* SrLuAgSe3 (space group Cmcm, orthorhombic): r2SCAN+D3(BJ)-ATM volume 25 Å³ per atom
* HfS3 (space group P21/m), +1.5% uniaxial strain along [010]: HSE06+D3 (remark: without LO-TO splitting) top optical phonon 554 cm⁻¹ [experiment: unstrained HfS3 (P21/m): highest zone-centre phonon 524 cm⁻¹ (298 K, Ag mode, Raman)]
* FePd (space group I41/amd, tetragonal): LDA volume 13 Å³ per atom
* tetragonal scheelite BiVO4 (space group I41/a, tetragonal), +2% (001) biaxial strain, out-of-plane dimension fixed: GW (G0W0@PBEsol) calculated smallest direct gap 3.668 eV
* PtCoNi2Si2 (space group P4mm, tetragonal), cell parameters taken from PtPdNi2Si2: optB88-vdW density of states within about 0.2 eV of the Fermi level 0.602 states/eV per atom, spin polarisation near the Fermi level -32.75 %, largest spin moment on one atom 0.339 μB
* Fr2AgYBr2Cl4 (space group I4/mmm): PET-MAD-S 1.6 (machine-learned potential) volume 33 Å³ per atom
* YZrAu2Ge2 (space group P3m1, trigonal): AM05 energy of formation -0.7 eV per atom
* ScTi2N3 (space group P-3m1): SOGGA energy of formation -2.0 eV per atom
* Lu2AsBi (space group R-3m, rhombohedral), under biaxial strain of -1.2% in the (0001) plane: OFR2 volume 25 Å³ per atom
* ScInSe2O6F2 (space group Pm, monoclinic): optB88-vdW (remark: doubtful: it includes the strain energy of another functional's geometry) energy of formation -2.0 eV per atom
* LiCaCoH6 (space group F-43m, cubic): MACE-MPA-0 (machine-learned potential) lowest optical phonon at the zone centre (negative if imaginary) 163.8 cm⁻¹
* Li2MgCl4 (space group Cmmm, orthorhombic): r2SCAN+D3(BJ) mean electron mass 0.41 electron masses
* TiPtCuAl (space group F-43m), on the lattice of TiNiCuAl: PBEsol (remark: doubtful) electron-phonon coupling constant λ 0.322, electrons' mean free path at 300 K 4.413 nm
* MgScAu2 (space group P63/mmc, hexagonal): r2SCAN density of states within about 0.2 eV of the Fermi level 0.613 states/eV per atom, energy relative to the Fm-3m structure 47.31 meV/atom
* Mn2Co3Tl (space group Cmmm, orthorhombic): BEEF-vdW calculated band gap 0.0 eV
* Zr2Ti2GeSi (space group P4mm), -1% biaxial strain in the (001) plane: PBEsol volume 17 Å³ per atom